Bi4SSe3Te2 (R3m); EV93; directionally averaged hole effective mass (harmonic mean) 0.546 m₀
ScIn$_2$AlN$_4$ (P2/m); AM05; directionally averaged hole effective mass (harmonic mean) 0.450 m₀
Be2Cd2S3Se (P3m1); r²SCAN; directionally averaged hole effective mass (harmonic mean) 0.518 m₀
CdSn$_2$O$_5$ (Cmcm); LDA (remark: doubtful); directionally averaged hole effective mass (harmonic mean) 1.234 m₀
YLuAt$_6$ (Amm2); MGGAC; directionally averaged hole effective mass (harmonic mean) 1.015 m₀
CsIBr$_6$ (R$\bar{3}$m); r2SCAN+D3(BJ)-ATM; directionally averaged hole effective mass (harmonic mean) 1.455 m₀
YSc2GaN4 (Pm); GGA-PBEsol; directionally averaged hole effective mass (harmonic mean) 0.544 m₀; arithmetic mean of the Voigt and Reuss shear moduli 43.48 GPa; Young's modulus (Voigt–Reuss–Hill average) 118.1 GPa; ν (Hill average) 0.358; isotropic aggregate V$_P$ 6.522 km/s
CdPbTe$_2$ (R3m); BEEF-vdW; directionally averaged hole effective mass (harmonic mean) 0.618 m₀
LiCu$_2$VSe$_4$ (P$\bar{4}$2m); BLYP (remark: doubtful); directionally averaged hole effective mass (harmonic mean) 0.820 m₀
SrCa$_2$As$_2$ (P$\bar{3}$m1); r2SCAN+D3(BJ)-ATM; directionally averaged hole effective mass (harmonic mean) 0.620 m₀
ordered Cs$_{0.5}$Rb$_{0.5}$S (Imm2); GGA-PBEsol; directionally averaged hole effective mass (harmonic mean) 2.182 m₀; arithmetic mean of the Voigt and Reuss shear moduli 4.67 GPa; Young's modulus (Voigt–Reuss–Hill average) 12.67 GPa; ν (Hill average) 0.356; isotropic aggregate V$_P$ 2.628 km/s
K$_3$GaP$_2$O$_8$ (C2/m); MGGAC (remark: doubtful); directionally averaged hole effective mass (harmonic mean) 1.984 m₀
LuSc$_3$N$_2$O$_3$ (Cm); r2SCAN+D3(BJ)-ATM (remark: doubtful); directionally averaged hole effective mass (harmonic mean) 3.105 m₀
Ga$_2$AlIn$_2$N$_5$ (R3m); TM; directionally averaged hole effective mass (harmonic mean) 0.255 m₀
HgCd$_3$S$_2$Se$_2$ (Pmm2); GGA-PBEsol (remark: doubtful: the gap is so narrow that the bands may be inverted); directionally averaged hole effective mass (harmonic mean) 0.118 m₀
CsCuSe (Cmcm); r2SCAN+D4; directionally averaged hole effective mass (harmonic mean) 0.572 m₀
CsRbLi3Br5 (Cm); BEEF-vdW; directionally averaged hole effective mass (harmonic mean) 1.506 m₀
Sc$_5$AlN$_6$ (Pmmm); r²SCAN; directionally averaged hole effective mass (harmonic mean) 0.366 m₀
Ba$_5$CaSi$_2$O$_2$ (Imm2); HLE16; directionally averaged hole effective mass (harmonic mean) 0.393 m₀
ZrNb$_3$O$_6$ (R$\bar{3}$); GGA-PBEsol; directionally averaged hole effective mass (harmonic mean) 2.453 m₀; arithmetic mean of the Voigt and Reuss shear moduli 62.83 GPa; Young's modulus (Voigt–Reuss–Hill average) 164.4 GPa; elastic stiffness constant C$_{11}$ 223.8 GPa; elastic stiffness constant C$_{12}$ 107.4 GPa; elastic stiffness constant C$_{13}$ 100.8 GPa
Sc2BiLaO6 (Imm2); GGA-PBEsol; directionally averaged hole effective mass (harmonic mean) 2.524 m₀
LiMgTeI (P3m1); HSE (remark: doubtful); directionally averaged hole effective mass (harmonic mean) 0.481 m₀
half-Heusler ZrRuTe; AM05; directionally averaged hole effective mass (harmonic mean) 0.725 m₀
ordered Sn$_{0.5}$Ge$_{0.5}$Se$_2$ (P$\bar{4}$2c); GGA-PBEsol (remark: doubtful: the gap is so narrow that the bands may be inverted); directionally averaged hole effective mass (harmonic mean) 0.204 m₀